Simulation summary

Within PET-MAD-S 1.6 (machine-learned potential), AgLiS in Cmcm is found to have a cell volume per atom of 19.1 Å³ per atom.
Within PBE, In$_4$GaP$_2$As$_3$ in Imm2 is found to have an a-axis length of 4.249 Å, a b-axis length of 4.250 Å, a c-axis lattice parameter of 30.07 Å, a density of 4.990 g cm⁻³, a ⟨d$_{NN}$⟩ of 2.583 Å and a separation of the closest pair of atoms of 2.528 Å.
NaNbO3 in R3c was studied in PBE, where its E$_{form}$ equals -2.51 eV per atom. In the lab, NaNbO3 (Pbcm) shows a formation enthalpy of -1315.9 kJ/mol (298 K).
The (111) surface plane of Sr$_2$FeH$_6$ in Fm-3m (12.9 Å film) was studied in HSE06 (remark: doubtful), where its E$_{vac}$ − E$_{VBM}$ equals 3.78 eV.
The (001) surface plane of PdNi in Pmmn (5.4 Å film) was studied in vdW-DF-cx, where its magnetic moment per atom equals 0.59 μ_B/atom.
Within HSE06, the (001) surface of orthorhombic CaCl2 in Pnnm (4.1 Å film) is found to have a theoretical electronic band gap of 6.85 eV. In experiments on bulk CaCl2 (Pnnm), the band gap is 10.5 eV (single crystal, XPS and quantum yield).
Nb substituting for W in tetragonal WSi2 in I4/mmm (under +2% of biaxial strain in the (001) plane, 1 in 9) was studied in PBEsol, where its DOS within ~0.4 eV of E$_F$ equals 0.176 states/eV per atom.
The (10-10) surface of MgAg in R-3m (4.3 Å film) was studied in PBE (remark: doubtful), where its DOS within ~0.2 eV of E$_F$ equals 0.439 states/eV per atom.